First-principles data

| crystal | space group | functional | position of the reflectivity dip [nm] | reflectance at the dip [%] |
|---|---|---|---|---|
| Ag2Sn2Sr | #139 | r2SCAN | 480 | 41 |
| SrYIn4O8 | R3m | r2SCAN | 560 | 4 |
| Cu3Sc2Si | #194 | r2SCAN | 520 | 45 |
| CrV5 | #65 | r2SCAN | 620 | 53 |